Within HSE06 hybrid DFT, Si dangling bond back-bonded to two N and one O near the Si$_{4}$O$_{5}$N$_{2}$/Si(001) interface (4.1 Å into the amorphous Si4O5N2 from interface 1) (remark: one site in one model) is found to have a net spin moment (charge state 0) of 1 μB, a length of the Si atom's shortest bond, to O (charge state 0) of 1.632 Å, an intrinsic atomic orbital (IAO) charge of the Si atom (charge state 0) of 1.22 e and a largest Hirshfeld spin of one atom, on Si (charge state 0) of 0.67 μB.
Within DD-r2SCAN, the Pt interstitial (Pt$_{\mathrm{i}}$) in 4H-SiC (in its lowest form at each charge) (remark: not checked against measurements) is found to have a relaxation volume (charge +1, Fermi level at the valence band top) of 21.4 Å³, a relaxation volume (charge +1, Fermi level at the conduction band bottom) of 21.8 Å³, a slope of the formation energy with tensile biaxial strain in the (001) plane (charge +1, Fermi level at the valence band top) of -670 meV/%, a slope of the formation energy with tensile strain under uniaxial stress along [100] (charge +1, Fermi level at the valence band top, minimum over orientations) of -291 meV/% and a slope of the formation energy with tensile strain under uniaxial stress along [100] (charge +1, Fermi level at the valence band top, maximum over orientations) of -224 meV/%.
the gas-phase dissociation ZnCl2(SMe2)⁺ (in loosely held pieces) → ZnCl2 + Me2S⁺ was studied in ωB97M-V//ωB97X-D3(BJ) (remark: not checked against measurements), where its dissociation energy at 0 K equals 0.36 eV.
GaAs:Se (F-43m, N_Se = 8.1×10²⁰ cm⁻³, 3.7% of As sites) (periodic array of neutral dopants, at the undoped r2SCAN lattice, no spin-orbit coupling) was studied in LAK on r2SCAN geometries (remark: not checked against measurements), where its Fermi level above the conduction band edge (undoped host with as many electrons in rigid bands) equals 0.620 eV and its density of states at the Fermi level (undoped host with as many electrons in rigid bands) equals 5.5e+21 per eV per cm³.
a free-standing (100) film of 6 cation layers cut from non-polar orthorhombic (Pbcn) HfO2 (indexed on a 4.9 × 5.7 × 5.2 Å cell, with 1 HF taken up on each face per 30 Å² cell) was studied in r2SCAN+rVV10 (remark: not checked against measurements), where its change from the bulk in the spacing between cation layers 1 and 2 (counted from the surface, mean of both faces) equals 0.0 %, its change from the bulk in the spacing between cation layers 2 and 3 (counted from the surface, mean of both faces) equals 0.1 % and its change from the bulk in the spacing between cation layers 3 and 4 (counted from the surface, mean of both faces) equals -0.1 %.
Within LAK + Landauer transport, the ($\bar{6}$ 6 5)//($\bar{7}$ 7 1) asymmetric tilt boundary between CsCl-type RuAl grains misoriented by 24.7° about [110] (remark: the same calculation in r2SCAN missed its lab check on pure metals' clean boundaries) is found to have a specific resistance of 1.21 fΩ m², a mean electron reflection probability (incident from the (-6 6 5) grain) of 62.6 %, a mean electron reflection probability (incident from the (-7 7 1) grain) of 62.0 % and a Landauer conductance per area of 0.5167 ×10¹⁵ S/m².
Within r2SCAN+rVV10, Ba-doped SrTiO$_{3}$ perovskite (3 Ba replacing Sr per 4 f.u.) (lowest arrangement found, (110) film clamped to the lattice of SrRuO3, space group Pmm2, pseudocubic axes a ≤ b) (remark: not checked against measurements; for one orientation of the dopants; omits the quantum motion that keeps real SrTiO3 non-polar; includes local shifts around the defects) is found to have a mean polar displacement of Ti along a of 0.099 Å, a mean polar displacement of Ti along b of 0.099 Å and a mean polar displacement of Ti along c of 0.000 Å.
the reaction Cu(acac)2* → Cu(acac)* + acac* on Al-terminated θ-CuAl2(001) precovered with 1.6 CH3CH(CH2)CH3 per nm² (1.83 nm² cell, acac: acetylacetonate) was studied in optB88-vdW//rev-vdW-DF2 (remark: the same calculation in rev-vdW-DF2 missed its lab check on clean surfaces' barriers; the surface itself rearranges; counts from the reactant's rearranged layer; no saddle, as the path falls straight to the products; the top lies below the separated reactants or products), where its energy of the proposed path's top relative to the gas-phase reactant equals -4.80 eV.
Within DLPNO-CCSD(T)/CBS//B3LYP-D4 plus ωB97M-V/SMD solvation with no outer waters, [Co(H$_{2}$O)$_{6}$]³⁺(aq) + NH$_{3}$(aq) ⇌ [Co(NH$_{3}$)(H$_{2}$O)$_{5}$]³⁺(aq) + H$_{2}$O (remark: the same calculation in ωB97M-V/SMD missed its lab check; the method's mean absolute error on like measurements is 9.5 log units) is found to have a log10 of the binding constant at 25 °C of 13.8.
Ga-site C (C$_{\mathrm{Ga}}$) in ordered Ga$_{0.125}$Al$_{0.875}$N (space group Cm, #8) (an ordered alloy) was studied in DD-RSH-CAM (remark: a charge may not be stable; this method missed its lab check on levels), where its zero phonon line (hole capture at charge 0) equals 4.40 eV, its relaxation energy (hole capture at charge 0) equals 1.41 eV, its mean phonon energy (hole capture at charge 0) equals 80 meV, its lower bound on the Huang Rhys factor (hole capture at charge 0) equals 17.5, its classical barrier to nonradiative capture (hole capture at charge 0) equals 1.59 eV and its emission peak if radiative (hole capture at charge 0) equals 2.99 eV.
LiLaGe$_{2}$ (space group Pnma, #62) (r2SCAN structure, axes b < a < c) was studied in r2SCAN + Boltzmann transport with a constant mean free path (remark: not checked against measurements), where its transverse orbital magnetoresistance Δρ/ρ (averaged over three axes, with field times mean free path at 100 T nm) equals 2.2 %, its transverse orbital magnetoresistance Δρ/ρ (averaged over three axes, with field times mean free path at 1000 T nm) equals 62 %, its longitudinal orbital magnetoresistance Δρ/ρ (averaged over three axes, with field times mean free path at 100 T nm) equals 0.71 % and its longitudinal orbital magnetoresistance Δρ/ρ (averaged over three axes, with field times mean free path at 1000 T nm) equals 16 %.
Within DFT (PBEsol), wurtzite ZnO doped with 75% Mg on the cation sites (stress-free, one quasi-random Mg36Zn12O48 cell, single domain) (remark: not checked against measurements) is found to have a piezoelectric constant e33 of 1.70 C/m², a piezoelectric constant e31 of -0.67 C/m², a piezoelectric constant e15 of -0.42 C/m² and a piezoelectric constant e31,f of a clamped film of -1.80 C/m².